DFT results

crystal & space group & case & functional & remark & impurity–vacancy binding energy (positive if attractive) [eV] \\
\hline
CuAl₂ (copper dialuminide) & No. 140 & vacancy-mediated migration of Fe, on Al's site, paired with a vacancy of Al & r2SCAN & not checked against measurements & 0.04 \\
TaC (tantalum carbide) & No. 225 & vacancy-mediated migration of Ni, on Ta's site, paired with a vacancy of Ta & PBEsol on r2SCAN geometries & not checked against measurements & -0.12 \\
W₂C (ditungsten carbide) & No. 162 & vacancy-mediated migration of Co, on W's site, paired with a vacancy of W & RPBE on r2SCAN geometries & not checked against measurements & 0.39 \\
TiN (titanium nitride) & No. 225 & vacancy-mediated migration of Al, on Ti's site, paired with a vacancy of Ti & PBEsol on r2SCAN geometries & not checked against measurements & 0.10 \\
MoN & Pnma & Al migration by the vacancy mechanism, on Mo's site, paired with a vacancy of Mo, axes b < c < a & optB86b-vdW on r2SCAN geometries & not checked against measurements; the perfect host can distort, which makes this less sure; a structure wasn't relaxed in its final electronic state & 0.43 \\
ZrN & Fm-3m & Ru migration by the vacancy mechanism, on Zr's site, paired with a vacancy of Zr & r2SCAN & not checked against measurements & 0.17 \\
ZrC (zirconium carbide) & No. 225 & vacancy-mediated migration of Ru, on Zr's site, paired with a vacancy of Zr & RPBE on r2SCAN geometries & not checked against measurements; a lower resting form isn't counted & 1.24 \\
TiAl₃ (titanium trialuminide) & No. 139 & vacancy-mediated migration of Na, on Al's site, paired with a vacancy of Al & r2SCAN & not checked against measurements; the host rearranges differently round the pair and the lone vacancy & 0.04 \\